| formula | symmetry | case | theory | calculated band gap [eV] | measured |
|---|---|---|---|---|---|
| tetragonal BiOCl | - | - | HSE06@PBE | 3.63 | band gap = 3.3 eV |
| ZrSi2Nb2N5 | R3m | - | PBE | 0.00 | - |
| tetragonal GaN5O14 | I-4 | - | PBEsol+D3(BJ) | 1.30 | - |
| rhombohedral ordered Sc0.5Al0.5N | R-3m | uniaxially strained by +3% along [11-20], zero transverse strain | HSE06 | 1.90 | - |
| tetragonal KInClBr | P4mm | (100) in-plane biaxial strain of +2% | PBEsol | 2.44 | - |
| rhombohedral KBiTe2 | R-3m | - | r2SCAN | 1.42 | - |
| rhombohedral BiAlO3 | R3m | (0001) in-plane biaxial strain of +2.4% | revTPSS | 2.37 | - |
| orthorhombic YScInN3 | Imm2 | - | r2SCAN0 | 3.29 | - |